DFT results

With DFT-HSE06, we obtain for a complex of a substitutional Mg impurity at the Ga site and a substitutional P impurity at the N site in GaN (most stable configuration of each charge state) (remark: the pair may not be bound; not checked against measurements) a change in formation energy at a hydrostatic volume change of -1.5% (charge -1, Fermi level at the valence band top) of 316 meV, a change in formation energy at a hydrostatic volume change of +1.5% (charge -1, Fermi level at the valence band top) of -311 meV, a change in formation energy at -2% biaxial strain in the (001) plane (charge -1, Fermi level at the valence band top) of 639 meV, a change in formation energy at +2% biaxial strain in the (001) plane (charge -1, Fermi level at the valence band top) of -790 meV, a change in formation energy at -1% strain under uniaxial stress along [100] (charge -1, Fermi level at the valence band top) of 70 meV and a change in formation energy at +1% strain under uniaxial stress along [100] (charge -1, Fermi level at the valence band top) of -149 meV.
Calculations on In on the P site in InP (most stable configuration of each charge state) with DFT-HSE06 yield a change in formation energy at a hydrostatic volume change of -1.5% (charge +1, Fermi level at the valence band top) of 136 meV, a change in formation energy at a hydrostatic volume change of +1.5% (charge +1, Fermi level at the valence band top) of -134 meV, a change in formation energy at -2% biaxial strain in the (001) plane in the most favourable orientation (charge +1, Fermi level at the valence band top) of 227 meV, a change in formation energy at +2% biaxial strain in the (001) plane in the most favourable orientation (charge +1, Fermi level at the valence band top) of -55 meV, a change in formation energy at -1% strain under uniaxial stress along [110] in the most favourable orientation (charge +1, Fermi level at the valence band top) of 91 meV and a change in formation energy at +1% strain under uniaxial stress along [110] in the most favourable orientation (charge +1, Fermi level at the valence band top) of -11 meV.
Calculations on a complex of a substitutional Cd impurity at the Ga site and a vacant Ga site in GaP (most stable configuration of each charge state) with DFT-HSE06 (remark: the pair may not be bound; not checked against measurements) yield a change in formation energy at a hydrostatic volume change of -1.5% (charge -3, Fermi level at the valence band top) of -47 meV, a change in formation energy at a hydrostatic volume change of +1.5% (charge -3, Fermi level at the valence band top) of 8 meV, a change in formation energy at -2% biaxial strain in the (001) plane in the most favourable orientation (charge -3, Fermi level at the valence band top) of -489 meV, a change in formation energy at +2% biaxial strain in the (001) plane in the most favourable orientation (charge -3, Fermi level at the valence band top) of -481 meV, a change in formation energy at -1% strain under uniaxial stress along [110] in the most favourable orientation (charge -3, Fermi level at the valence band top) of -285 meV and a change in formation energy at +1% strain under uniaxial stress along [110] in the most favourable orientation (charge -3, Fermi level at the valence band top) of -122 meV.
With DFT-HSE06, we obtain for Al on Si's site next to interstitial Cr in diamond cubic Si (space group Fd-3m) (in its lowest form at each charge) a change in formation energy at a hydrostatic volume change of -1.5% (charge +1, Fermi level at the valence band top) of 116 meV, a change in formation energy at a hydrostatic volume change of +1.5% (charge +1, Fermi level at the valence band top) of -113 meV, a change in formation energy at -2% biaxial strain in the (001) plane in the most favourable orientation (charge +1, Fermi level at the valence band top) of 200 meV, a change in formation energy at +2% biaxial strain in the (001) plane in the most favourable orientation (charge +1, Fermi level at the valence band top) of -92 meV, a change in formation energy at -1% strain under uniaxial stress along [110] in the most favourable orientation (charge +1, Fermi level at the valence band top) of 78 meV and a change in formation energy at +1% strain under uniaxial stress along [110] in the most favourable orientation (charge +1, Fermi level at the valence band top) of -29 meV.
Calculations on La on Hf's site next to Nb on Hf's site in monoclinic HfO2 (space group P21/c) (in its lowest form at each charge) with DFT-HSE06 (remark: the supercell may bias an open shell's anisotropy; not checked against measurements) yield a change in formation energy at a hydrostatic volume change of -1.5% (charge -1, Fermi level at the valence band top) of 232 meV, a change in formation energy at a hydrostatic volume change of +1.5% (charge -1, Fermi level at the valence band top) of -235 meV, a change in formation energy at +2% biaxial strain in the (001) plane (charge -1, Fermi level at the valence band top) of -500 meV, a change in formation energy at -1% strain under uniaxial stress along [100] (charge -1, Fermi level at the valence band top) of 111 meV and a change in formation energy at +1% strain under uniaxial stress along [100] (charge -1, Fermi level at the valence band top) of -118 meV.
With DFT-HSE06, we obtain for a complex of a substitutional C impurity at the O site and a substitutional Ge impurity at the Al site in α-Al2O3 (space group R-3c, no. 167) (most stable configuration of each charge state) (remark: the supercell may bias an open shell's anisotropy; not checked against measurements) a change in formation energy at a hydrostatic volume change of -1.5% (charge +1, Fermi level at the valence band top) of 166 meV, a change in formation energy at a hydrostatic volume change of +1.5% (charge +1, Fermi level at the valence band top) of -161 meV, a change in formation energy at -2% biaxial strain in the (001) plane (charge +1, Fermi level at the valence band top) of 362 meV, a change in formation energy at +2% biaxial strain in the (001) plane (charge +1, Fermi level at the valence band top) of -164 meV, a change in formation energy at -1% strain under uniaxial stress along [100] in the most favourable orientation (charge +1, Fermi level at the valence band top) of 51 meV and a change in formation energy at +1% strain under uniaxial stress along [100] in the most favourable orientation (charge +1, Fermi level at the valence band top) of -39 meV.
Calculations on Al on Si's site next to B on Si's site in Si2N2O (space group Cmc21) (in its lowest form at each charge) with DFT-HSE06 (remark: the supercell may bias an open shell's anisotropy; not checked against measurements) yield a change in formation energy at a hydrostatic volume change of -1.5% (charge 0) of -28 meV, a change in formation energy at a hydrostatic volume change of +1.5% (charge 0) of 26 meV, a change in formation energy at -2% biaxial strain in the (001) plane (charge 0) of -128 meV, a change in formation energy at +2% biaxial strain in the (001) plane (charge 0) of 92 meV, a change in formation energy at -1% strain under uniaxial stress along [100] (charge 0) of -23 meV and a change in formation energy at +1% strain under uniaxial stress along [100] (charge 0) of 13 meV.
Calculations on Ti on Zr's site next to a vacancy of O in monoclinic ZrO2 (space group P21/c) (in its lowest form at each charge) with DFT-HSE06 (remark: not checked against measurements) yield a change in formation energy at a hydrostatic volume change of -1.5% (charge +2, Fermi level at the valence band top) of -101 meV, a change in formation energy at a hydrostatic volume change of +1.5% (charge +2, Fermi level at the valence band top) of 62 meV, a change in formation energy at -2% biaxial strain in the (001) plane (charge +2, Fermi level at the valence band top) of -399 meV, a change in formation energy at +2% biaxial strain in the (001) plane (charge +2, Fermi level at the valence band top) of 147 meV, a change in formation energy at -1% strain under uniaxial stress along [100] (charge +2, Fermi level at the valence band top) of -62 meV and a change in formation energy at +1% strain under uniaxial stress along [100] (charge +2, Fermi level at the valence band top) of 56 meV.
Calculations on a vanadium substitutional in Ge (most stable configuration of each charge state) with DFT-HSE06 yield a change in formation energy at a hydrostatic volume change of -1.5% (charge -1, Fermi level at the valence band top) of 38 meV, a change in formation energy at a hydrostatic volume change of +1.5% (charge -1, Fermi level at the valence band top) of -38 meV, a change in formation energy at -2% biaxial strain in the (001) plane (charge -1, Fermi level at the valence band top) of -60 meV, a change in formation energy at +2% biaxial strain in the (001) plane (charge -1, Fermi level at the valence band top) of -262 meV, a change in formation energy at -1% strain under uniaxial stress along [110] (charge -1, Fermi level at the valence band top) of -55 meV and a change in formation energy at +1% strain under uniaxial stress along [110] (charge -1, Fermi level at the valence band top) of -63 meV.
With DFT-HSE06, we obtain for a substitutional Os impurity at the Ge site in rutile GeO2 (most stable configuration of each charge state) (remark: not checked against measurements) a change in formation energy at a hydrostatic volume change of -1.5% (charge +2, Fermi level at the valence band top) of 111 meV, a change in formation energy at a hydrostatic volume change of +1.5% (charge +2, Fermi level at the valence band top) of -110 meV, a change in formation energy at -2% biaxial strain in the (001) plane (charge +2, Fermi level at the valence band top) of 24 meV, a change in formation energy at +2% biaxial strain in the (001) plane (charge +2, Fermi level at the valence band top) of -60 meV, a change in formation energy at -1% strain under uniaxial stress along [100] (charge +2, Fermi level at the valence band top) of -8 meV and a change in formation energy at +1% strain under uniaxial stress along [100] (charge +2, Fermi level at the valence band top) of -19 meV.
Calculations on a Mo substitutional in C (space group Fd-3m, no. 227) (most stable configuration of each charge state) with DFT-HSE06 yield a change in formation energy at a hydrostatic volume change of -1.5% (charge -1, Fermi level at the valence band top) of 635 meV, a change in formation energy at a hydrostatic volume change of +1.5% (charge -1, Fermi level at the valence band top) of -621 meV, a change in formation energy at -2% biaxial strain in the (001) plane in the most favourable orientation (charge -1, Fermi level at the valence band top) of 1217 meV, a change in formation energy at +2% biaxial strain in the (001) plane in the most favourable orientation (charge -1, Fermi level at the valence band top) of -1797 meV, a change in formation energy at -1% strain under uniaxial stress along [110] in the most favourable orientation (charge -1, Fermi level at the valence band top) of 278 meV and a change in formation energy at +1% strain under uniaxial stress along [110] in the most favourable orientation (charge -1, Fermi level at the valence band top) of -446 meV.
With DFT-HSE06, we obtain for a complex of a substitutional Zn impurity at the Ga site and a substitutional Zn impurity at the Ga site in β-Ga2O3 (most stable configuration of each charge state) (remark: not checked against measurements) a change in formation energy at a hydrostatic volume change of -1.5% (charge 0) of 151 meV, a change in formation energy at a hydrostatic volume change of +1.5% (charge 0) of -152 meV, a change in formation energy at -2% biaxial strain in the (001) plane (charge 0) of 419 meV, a change in formation energy at +2% biaxial strain in the (001) plane (charge 0) of -473 meV, a change in formation energy at -1% strain under uniaxial stress along [100] (charge 0) of 123 meV and a change in formation energy at +1% strain under uniaxial stress along [100] (charge 0) of -124 meV.
Calculations on a substitutional Ag impurity at the Ga site in AsGa (most stable configuration of each charge state) with DFT-HSE06 yield a change in formation energy at a hydrostatic volume change of -1.5% (charge -1, Fermi level at the valence band top) of 40 meV, a change in formation energy at a hydrostatic volume change of +1.5% (charge -1, Fermi level at the valence band top) of -41 meV, a change in formation energy at -2% biaxial strain in the (001) plane in the most favourable orientation (charge -1, Fermi level at the valence band top) of -101 meV, a change in formation energy at +2% biaxial strain in the (001) plane in the most favourable orientation (charge -1, Fermi level at the valence band top) of -311 meV, a change in formation energy at -1% strain under uniaxial stress along [110] in the most favourable orientation (charge -1, Fermi level at the valence band top) of -96 meV and a change in formation energy at +1% strain under uniaxial stress along [110] in the most favourable orientation (charge -1, Fermi level at the valence band top) of -74 meV.
Calculations on a complex of a substitutional N impurity at the O site and a vacant Al site in rhombohedral AlLaO3 (space group R-3c, no. 167) (most stable configuration of each charge state) with DFT-HSE06 (remark: rough, as the host's stress is far from linear; the pair may not be bound; the supercell may bias an open shell's anisotropy; not checked against measurements) yield a change in formation energy at a hydrostatic volume change of -1.5% (charge -3, Fermi level at the valence band top) of 209 meV, a change in formation energy at a hydrostatic volume change of +1.5% (charge -3, Fermi level at the valence band top) of -223 meV, a change in formation energy at +2% biaxial strain in the (001) plane (charge -3, Fermi level at the valence band top) of -840 meV, a change in formation energy at -1% strain under uniaxial stress along [100] in the most favourable orientation (charge -3, Fermi level at the valence band top) of -231 meV and a change in formation energy at +1% strain under uniaxial stress along [100] in the most favourable orientation (charge -3, Fermi level at the valence band top) of -158 meV.
With DFT-HSE06, we obtain for a complex of a substitutional Hf impurity at the La site and a vacant O site in A-type La2O3 (most stable configuration of each charge state) (remark: not checked against measurements) a change in formation energy at a hydrostatic volume change of -1.5% (charge +1, Fermi level at the valence band top) of -35 meV, a change in formation energy at a hydrostatic volume change of +1.5% (charge +1, Fermi level at the valence band top) of 16 meV, a change in formation energy at -2% biaxial strain in the (001) plane (charge +1, Fermi level at the valence band top) of -132 meV, a change in formation energy at +2% biaxial strain in the (001) plane (charge +1, Fermi level at the valence band top) of 169 meV, a change in formation energy at -1% strain under uniaxial stress along [100] in the most favourable orientation (charge +1, Fermi level at the valence band top) of -20 meV and a change in formation energy at +1% strain under uniaxial stress along [100] in the most favourable orientation (charge +1, Fermi level at the valence band top) of 2 meV.
Calculations on a complex of a substitutional S impurity at the C site and a substitutional Ti impurity at the Si site in 4H-CSi (most stable configuration of each charge state) with DFT-HSE06 (remark: not checked against measurements) yield a change in formation energy at a hydrostatic volume change of -1.5% (charge +1, Fermi level at the valence band top) of 320 meV, a change in formation energy at a hydrostatic volume change of +1.5% (charge +1, Fermi level at the valence band top) of -313 meV, a change in formation energy at -2% biaxial strain in the (001) plane (charge +1, Fermi level at the valence band top) of 1114 meV, a change in formation energy at +2% biaxial strain in the (001) plane (charge +1, Fermi level at the valence band top) of -905 meV, a change in formation energy at -1% strain under uniaxial stress along [100] in the most favourable orientation (charge +1, Fermi level at the valence band top) of 253 meV and a change in formation energy at +1% strain under uniaxial stress along [100] in the most favourable orientation (charge +1, Fermi level at the valence band top) of -179 meV.
With DFT-HSE06, we obtain for a complex of a substitutional Li impurity at the Be site and a vacant O site in wurtzite BeO (most stable configuration of each charge state) (remark: not checked against measurements) a change in formation energy at a hydrostatic volume change of -1.5% (charge +1, Fermi level at the valence band top) of 150 meV, a change in formation energy at a hydrostatic volume change of +1.5% (charge +1, Fermi level at the valence band top) of -156 meV, a change in formation energy at -2% biaxial strain in the (001) plane (charge +1, Fermi level at the valence band top) of 351 meV, a change in formation energy at +2% biaxial strain in the (001) plane (charge +1, Fermi level at the valence band top) of -321 meV, a change in formation energy at -1% strain under uniaxial stress along [100] in the most favourable orientation (charge +1, Fermi level at the valence band top) of 52 meV and a change in formation energy at +1% strain under uniaxial stress along [100] in the most favourable orientation (charge +1, Fermi level at the valence band top) of -80 meV.
With DFT-HSE06, we obtain for Ca on Al's site next to Hf on Al's site in wurtzite AlN (space group P63mc) (in its lowest form at each charge) (remark: not checked against measurements) a change in formation energy at a hydrostatic volume change of -1.5% (charge 0) of 401 meV, a change in formation energy at a hydrostatic volume change of +1.5% (charge 0) of -391 meV, a change in formation energy at -2% biaxial strain in the (001) plane (charge 0) of 981 meV, a change in formation energy at +2% biaxial strain in the (001) plane (charge 0) of -1009 meV, a change in formation energy at -1% strain under uniaxial stress along [100] in the most favourable orientation (charge 0) of 173 meV and a change in formation energy at +1% strain under uniaxial stress along [100] in the most favourable orientation (charge 0) of -183 meV.
Calculations on a complex of a substitutional Li impurity at the Zn site and a vacant Se site in SeZn (most stable configuration of each charge state) with DFT-HSE06 (remark: not checked against measurements) yield a change in formation energy at a hydrostatic volume change of -1.5% (charge +1, Fermi level at the valence band top) of 102 meV, a change in formation energy at a hydrostatic volume change of +1.5% (charge +1, Fermi level at the valence band top) of -108 meV, a change in formation energy at -2% biaxial strain in the (001) plane in the most favourable orientation (charge +1, Fermi level at the valence band top) of 146 meV, a change in formation energy at +2% biaxial strain in the (001) plane in the most favourable orientation (charge +1, Fermi level at the valence band top) of -49 meV, a change in formation energy at -1% strain under uniaxial stress along [110] in the most favourable orientation (charge +1, Fermi level at the valence band top) of 63 meV and a change in formation energy at +1% strain under uniaxial stress along [110] in the most favourable orientation (charge +1, Fermi level at the valence band top) of -17 meV.
Calculations on C on O's site next to Y on Zr's site in HfZrO4 (space group Pc) (an ordered alloy, in its lowest form at each charge) with DFT-HSE06 (remark: the supercell may bias an open shell's anisotropy; not checked against measurements) yield a change in formation energy at a hydrostatic volume change of -1.5% (charge +2, Fermi level at the valence band top) of 247 meV, a change in formation energy at a hydrostatic volume change of +1.5% (charge +2, Fermi level at the valence band top) of -262 meV, a change in formation energy at -2% biaxial strain in the (001) plane (charge +2, Fermi level at the valence band top) of 402 meV, a change in formation energy at +2% biaxial strain in the (001) plane (charge +2, Fermi level at the valence band top) of -478 meV, a change in formation energy at -1% strain under uniaxial stress along [100] (charge +2, Fermi level at the valence band top) of 64 meV and a change in formation energy at +1% strain under uniaxial stress along [100] (charge +2, Fermi level at the valence band top) of -72 meV.
Calculations on a complex of a substitutional F impurity at the O site and a vacant O site in zircon-type O4SiZr (most stable configuration of each charge state) with DFT-HSE06 (remark: not checked against measurements) yield a change in formation energy at a hydrostatic volume change of -1.5% (charge -1, Fermi level at the valence band top) of -8 meV, a change in formation energy at a hydrostatic volume change of +1.5% (charge -1, Fermi level at the valence band top) of -11 meV, a change in formation energy at -2% biaxial strain in the (001) plane (charge -1, Fermi level at the valence band top) of -40 meV, a change in formation energy at +2% biaxial strain in the (001) plane (charge -1, Fermi level at the valence band top) of -107 meV, a change in formation energy at -1% strain under uniaxial stress along [100] in the most favourable orientation (charge -1, Fermi level at the valence band top) of -21 meV and a change in formation energy at +1% strain under uniaxial stress along [100] in the most favourable orientation (charge -1, Fermi level at the valence band top) of -32 meV.
Calculations on a substitutional Fe impurity at the Al site in AlAs (most stable configuration of each charge state) with DFT-HSE06 (remark: a doubtful electronic state; not checked against measurements) yield a change in formation energy at a hydrostatic volume change of -1.5% (charge -1, Fermi level at the valence band top) of 16 meV, a change in formation energy at a hydrostatic volume change of +1.5% (charge -1, Fermi level at the valence band top) of -19 meV, a change in formation energy at -2% biaxial strain in the (001) plane (charge -1, Fermi level at the valence band top) of -78 meV, a change in formation energy at +2% biaxial strain in the (001) plane (charge -1, Fermi level at the valence band top) of -171 meV, a change in formation energy at -1% strain under uniaxial stress along [110] (charge -1, Fermi level at the valence band top) of -55 meV and a change in formation energy at +1% strain under uniaxial stress along [110] (charge -1, Fermi level at the valence band top) of -41 meV.
Calculations on Si on B's site next to a vacancy of B in BN (space group F-43m) (in its lowest form at each charge) with DFT-HSE06 (remark: not checked against measurements) yield a change in formation energy at a hydrostatic volume change of -1.5% (charge -2, Fermi level at the valence band top) of 344 meV, a change in formation energy at a hydrostatic volume change of +1.5% (charge -2, Fermi level at the valence band top) of -348 meV, a change in formation energy at -2% biaxial strain in the (001) plane in the most favourable orientation (charge -2, Fermi level at the valence band top) of 351 meV, a change in formation energy at +2% biaxial strain in the (001) plane in the most favourable orientation (charge -2, Fermi level at the valence band top) of -1177 meV, a change in formation energy at -1% strain under uniaxial stress along [110] in the most favourable orientation (charge -2, Fermi level at the valence band top) of 11 meV and a change in formation energy at +1% strain under uniaxial stress along [110] in the most favourable orientation (charge -2, Fermi level at the valence band top) of -316 meV.
With DFT-HSE06, we obtain for C on As's site next to C on As's site in CuAu-I ordered InGaAs2 (space group P-4m2) (an ordered alloy, in its lowest form at each charge) (remark: the pair may not be bound; not checked against measurements) a change in formation energy at a hydrostatic volume change of -1.5% (charge -2, Fermi level at the valence band top) of -358 meV, a change in formation energy at -2% biaxial strain in the (001) plane (charge -2, Fermi level at the valence band top) of -671 meV, a change in formation energy at -1% strain under uniaxial stress along [100] of the tetragonal cell in the most favourable orientation (charge -2, Fermi level at the valence band top) of -249 meV and a change in formation energy at +1% strain under uniaxial stress along [100] of the tetragonal cell in the most favourable orientation (charge -2, Fermi level at the valence band top) of 73 meV.